Task: estimate the DFT-PBEsol result for strontium pyrotantalate (Sr2Ta2O7) [Cmcm] (at a pressure of 10 GPa) (remark: without LO-TO splitting).
Answer: highest optical phonon frequency at Γ 927 cm⁻¹